{"formula": "Ge(SO3)2", "sg": "P2_1/c, #14", "case": "antimony-on-germanium substitution, in the growth that favours it most", "xc": "r2SCAN with HSE06 band edges", "formation energy E_f of the defect with charge +1 for a Fermi level at the top of the valence band [eV]": -1.10, "formation energy E_f of the defect with charge 0 for a Fermi level at the top of the valence band [eV]": 2.26, "formation energy E_f of the defect with charge -1 for a Fermi level at the top of the valence band [eV]": 5.13}
{"formula": "Sr2CoF6", "sg": "P21/c", "case": "(10-2) surface, ending in F over F and Sr", "xc": "r2SCAN+U", "surface energy per unit area [J/m^2]": 0.38}
{"formula": "Ag2InAlSe4", "sg": "I-4, #82", "case": "selenium vacancy", "xc": "r2SCAN+rVV10 with HSE06 band edges", "(0/2+) CTL above the VBM [eV]": 0.40, "(0/2+) CTL below the CBM [eV]": 1.21, "(-/0) CTL above the VBM [eV]": 1.50, "(-/0) CTL below the CBM [eV]": 0.11}
{"formula": "(010)-oriented SrOsO3 surface", "sg": "Pnma, #62", "case": "top layer half a layer of Os, then O", "xc": "DFT-r2SCAN", "work function φ [eV]": 4.74}
{"formula": "Cs2Li3GaO4", "sg": "Ibam", "case": "(010) surface, ending in Li over Cs", "xc": "DFT-r2SCAN", "surface energy per unit area [J/m^2]": 0.66}
{"formula": "(11-1)-oriented Rb2GeS3 surface", "sg": "C2/m, #12", "case": "top layer Rb, then S, from the bulk band edges", "xc": "DFT-HSE06", "CBM depth below vacuum [eV]": 1.85}
{"formula": "NASICON-type RbSn2(PO4)3", "case": "aluminum-on-tin substitution, site 6c at 0 0 0.15", "xc": "r2SCAN with HSE06 band edges", "remark": "further charges may be stable", "emission FWHM at 300 K for electron capture in charge state 0 [eV]": 0.89}
{"formula": "Zn2SnGeN4", "sg": "I-4", "case": "(110) surface, ending in N over ZnSn, from the bulk band edges", "xc": "DFT-HSE06", "CBM depth below vacuum [eV]": 4.15}